DFT results

crystal & case & method & mean stress-free linear lattice strain [%] & fractional lattice constant change divided by dopant number density [Å³] \\
\hline
Ge (Fd-3m) with Zn on 0.781% of the Ge sites (3.4×10²⁰ cm⁻³) & periodic array of neutral dopants, at the undoped r2SCAN lattice & r2SCAN & -0.005 & -0.16 \\